When CaMoO4 (I41/a) is measured, a = 5.226, c = 11.43 Å (scheelite, 298 K, X-ray diffraction).
Q: What does BLYP give for scheelite-type CaMoO4 (I41/a)?
A: The unit-cell edge length a is 5.340 Å and the c lattice constant is 11.723 Å.